DFT results

formula, system, method, result
gaseous AlCl3(NMe3)⁻, "doublet, in loosely held pieces, anion of: trichloro(trimethylamine)aluminium", ωB97X-D3(BJ), shortest Al-Cl distance 2.171 Å; Al-N distance 1.810 Å
gaseous AlCl3(SMe2)⁻, "doublet, in loosely held pieces, anion of: trichloro(dimethyl sulfide)aluminium", ωB97X-D3(BJ), shortest Al-Cl distance 2.152 Å; Al-S distance 2.223 Å